Computed values

O9 Si4 Sr1 [P-6c2, no. 188] was studied in time-dependent LDA, where its TDDFT principal electron energy-loss peak position equals 27.3 eV.